Q: What does HSE06 ΔSCF on r²SCAN geometries give for an O atom (neighbours In at 2.06 Å (which has 5 O), In at 2.11 Å (5 O), In at 2.15 Å (5 O)) in a-InGaZnO (In:Ga:Zn = 10:1:1) (defect-free, quenched sample 5) (remark: not checked against measurements; a learned potential made the glass)?
A: The core-level O 1s binding-energy shift (relative to its element's mean in the defect-free film) is -0.56 eV.

Q: What does r²SCAN ΔSCF on HSE06 geometries give for an O atom (bonded to 1 O at 1.44 Å, 1 Hf at 2.06 Å and 1 Y at 2.44 Å; bonded to the added Y; 0.6 Å into the monoclinic HfO2 from the interface) at Y on Hf's site (charge +1; 1.0 Å into the monoclinic HfO2 from the interface) in a stack of monoclinic HfO2(001) film on an amorphous SiO2 substrate (remark: atoms' shifts narrowly missed their lab check; one small model of the interface; a final state kept from drawing electrons into an empty level)?
A: The core-level O 1s binding-energy shift (relative to the same atom without the defect) is 3.06 eV.

Q: What does HSE06 ΔSCF on r²SCAN geometries give for an O atom (neighbours Zn at 2.00 Å (which has 4 O), Zn at 2.06 Å (5 O), Zn at 2.06 Å (4 O), In at 2.14 Å (5 O); 3.92 Å from the defect) at an O vacancy holding one H (charge +1; as H on metal; the missing O was bonded to 1 In and 2 Zn; nearest metals Zn at 1.9 Å, Zn at 2.0 Å, In at 2.3 Å, Zn at 2.8 Å and Zn at 3.1 Å) in a-InGaZnO (In:Ga:Zn = 5:1:6) (remark: not checked against measurements; a learned potential made the glass; includes a lasting rearrangement of the glass; without the cell's charged background, about 0.2 eV higher per unit of positive charge)?
A: The core-level O 1s binding-energy shift (relative to its element's mean in the defect-free film) is -0.55 eV.

Q: What does r²SCAN ΔSCF on HSE06 geometries give for an O atom (bonded to 1 H at 0.99 Å, 1 Ga at 1.91 Å and 1 Zn at 1.98 Å; bonded to the added H; 1.5 Å into the amorphous InGaZnO4 from the interface) at Fe on Ga's site with added H (charge +1; spin moment 5 μB; 1.6 Å into the amorphous InGaZnO4 from the interface) in a stack of non-crystalline Al2O3 layer over a non-crystalline InGaZnO4 underlayer (remark: atoms' shifts narrowly missed their lab check; one small model of the interface; the mean of any spin-split line)?
A: The core-level O 1s binding-energy shift (relative to the mean line inside the amorphous InGaZnO4 without the defect) is 1.81 eV.